DFT results

compound & space group & case & method & remark & result & experiment \\
\hline
MgSiS$_{3}$ & - & sheet & GGA-PBE & - & density of states within about 0.2 eV of the Fermi level 0.332 states/eV per atom & - \\
Cr2Nb4C3 & P-3m1 & - & GGA-PBEsol & doubtful & density of states within about 0.2 eV of the Fermi level 0.651 states/eV per atom & - \\
GeBiSbTe4 & R3m & +0.8% biaxial strain in the (0001) plane & rev-vdW-DF2 & - & density of states within about 0.2 eV of the Fermi level 0.174 states/eV per atom & - \\
PtNiCu2Al4 & Pmmm & -3% biaxial strain in the (001) plane, other dimensions held & GGA-PBE & - & density of states within about 0.2 eV of the Fermi level 0.239 states/eV per atom; energy relative to the unstrained cell 25.75 meV/atom; mean in-plane stress, positive in tension -10.87 GPa & - \\
orthorhombic ordered Zr$_{0.5}$Ti$_{0.5}$Sn & Pmn2$_{1}$ & - & r2SCAN+SOC & - & density of states within about 0.2 eV of the Fermi level 0.368 states/eV per atom & - \\
Cr2AlNbSe6 & R3 & +0.75% biaxial strain in the (0001) plane & revPBE & - & density of states within about 0.2 eV of the Fermi level 0.284 states/eV per atom; spin polarisation near the Fermi level -77.85 %; largest spin moment on one atom 2.563 μB & - \\
ThCr2Si2-type BaPd$_{2}$As$_{2}$ & - & - & revPBE & - & density of states within about 0.2 eV of the Fermi level 0.426 states/eV per atom & - \\
monoclinic CoNiAl & Cm & (001)-plane biaxial strain: -1% & DFT-LDA & - & density of states within about 0.2 eV of the Fermi level 1.042 states/eV per atom; spin polarisation near the Fermi level -9.81 %; largest spin moment on one atom 0.292 μB & - \\
hexagonal CaAgGe & P$\bar{6}$2m & - & GGA-PBEsol & doubtful & density of states within about 0.2 eV of the Fermi level 0.564 states/eV per atom & - \\
face-centered cubic platinum & - & - & GGA-PBE & - & density of states within about 0.2 eV of the Fermi level 1.856 states/eV per atom; mean Fermi velocity 4.092 10⁵ m/s; shear modulus (Hill average) 55.95 GPa; Young's modulus (Hill average) 156.2 GPa; elastic constant C11 307.4 GPa; elastic constant C12 221.5 GPa & shear modulus 64 GPa (approximate, depends on sample preparation), Young's modulus 170 GPa (fcc), C11 358 GPa (fcc), C12 250.7 GPa (cubic, single crystal) \\
orthorhombic AuO$_{2}$ (gold dioxide) & Cmcm & (001)-plane biaxial strain: +3% & r2SCAN+rVV10 & - & density of states within about 0.2 eV of the Fermi level 0.732 states/eV per atom & - \\
orthorhombic ordered HfGa$_{0.5}$Al$_{0.5}$ & Cmmm & (010)-plane biaxial strain: -1% & GGA-PBE & - & density of states within about 0.2 eV of the Fermi level 0.701 states/eV per atom; energy relative to the unstrained cell 1.972 meV/atom; mean in-plane stress, positive in tension -1.739 GPa & - \\
tetragonal CuO (copper monoxide) & P4$_{2}$/mmc & (100)-plane biaxial strain: +3% & GGA-PBEsol & - & density of states within about 0.2 eV of the Fermi level 0.558 states/eV per atom; mean Fermi velocity 2.988 10⁵ m/s; energy relative to the unstrained cell 16.57 meV/atom; mean in-plane stress, positive in tension 8.696 GPa & - \\
tetragonal BiSe$_{3}$ & P4/mmm & - & PBE+D4 & doubtful & density of states within about 0.2 eV of the Fermi level 0.629 states/eV per atom; mean Fermi velocity 9.153 10⁵ m/s & - \\
trigonal Cu$_{2}$PbSnS$_{5}$ & P3m1 & under 2 GPa pressure & rev-vdW-DF2 & - & density of states within about 0.2 eV of the Fermi level 0.660 states/eV per atom & - \\
NbSbI & R3m & - & DFT-LDA & - & density of states within about 0.2 eV of the Fermi level 0.994 states/eV per atom; mean Fermi velocity 2.650 10⁵ m/s & - \\
PbGe & F-43m & on the lattice of SnGe & LDA (VWN) & - & density of states within about 0.2 eV of the Fermi level 0.152 states/eV per atom; mean Fermi velocity 8.548 10⁵ m/s & - \\
rutile-type iridium(IV) oxide & - & [001] axis strained uniaxially by -1% & r2SCAN meta-GGA & - & density of states within about 0.2 eV of the Fermi level 0.473 states/eV per atom; energy relative to the unstrained cell 1.708 meV/atom; uniaxial stress, positive in tension -5.143 GPa & - \\
fcc copper & - & - & GGA-PBEsol & - & density of states within about 0.2 eV of the Fermi level 0.296 states/eV per atom; mean Fermi velocity 10.98 10⁵ m/s; melting point 1398 K & melting point 1084 °C \\
InGa3As2Sb2 & R3m & - & GGA-PBE & doubtful & density of states within about 0.2 eV of the Fermi level 0.034 states/eV per atom & - \\
orthorhombic Ti$_{2}$MoN$_{3}$ & Immm & - & GGA-PBEsol & - & density of states within about 0.2 eV of the Fermi level 0.449 states/eV per atom & - \\
cubic TiPd$_{5}$ & F$\bar{4}$3m & - & optB88-vdW & - & density of states within about 0.2 eV of the Fermi level 0.788 states/eV per atom & - \\
orthorhombic CoNiB & Ima2 & -1.5% equibiaxial strain in (001), other strain components zero & GGA-PBE & - & density of states within about 0.2 eV of the Fermi level 1.009 states/eV per atom; spin polarisation near the Fermi level -32.17 %; largest spin moment on one atom 0.361 μB; mean in-plane stress, positive in tension -9.313 GPa & - \\
B2 TiPt & - & - & PW91+SOC & - & density of states within about 0.2 eV of the Fermi level 1.461 states/eV per atom; mean Fermi velocity 3.517 10⁵ m/s & - \\
cubic ScNaSn & F$\bar{4}$3m & - & GGA-PBEsol & - & density of states within about 0.2 eV of the Fermi level 0.234 states/eV per atom; mean Fermi velocity 4.340 10⁵ m/s & - \\
hcp K & P63/mmc & - & GGA-PBEsol & doubtful: the k-mesh, or the interpolation on it, may be too coarse & density of states within about 0.2 eV of the Fermi level 0.745 states/eV per atom; mean Fermi velocity 7.901 10⁵ m/s & - \\
trigonal Ga$_{2}$AlNAs$_{2}$ & P3m1 & (0001)-plane biaxial strain: -0.75% & PBEsol+D3(BJ) & - & density of states within about 0.2 eV of the Fermi level 0.106 states/eV per atom & - \\
orthorhombic PtPdSi$_{2}$ & Pmn2$_{1}$ & +1.6% equibiaxial strain in (001), other strain components zero & DFT-LDA & - & density of states within about 0.2 eV of the Fermi level 0.232 states/eV per atom; energy relative to the unstrained cell 9.328 meV/atom; mean in-plane stress, positive in tension 6.173 GPa & - \\
rhombohedral W$_{2}$CSi & R$\bar{3}$m & - & GGA-PBE & - & density of states within about 0.2 eV of the Fermi level 0.557 states/eV per atom; mean Fermi velocity 4.988 10⁵ m/s & - \\
TaO$_{2}$ (tantalum(IV) oxide) & - & sheet & GGA-PBE & - & density of states within about 0.2 eV of the Fermi level 0.881 states/eV per atom & - \\
orthorhombic Zr$_{3}$Nb$_{3}$Ga$_{2}$ & Pmm2 & - & r2SCAN meta-GGA & - & density of states within about 0.2 eV of the Fermi level 1.143 states/eV per atom & - \\
tetragonal CrFeHgZn & P4mm & under 2 GPa pressure & GGA-PBE & not the ground state & density of states within about 0.2 eV of the Fermi level 0.685 states/eV per atom; mean Fermi velocity 2.508 10⁵ m/s; spin polarisation near the Fermi level -44.04 %; largest spin moment on one atom 3.584 μB & - \\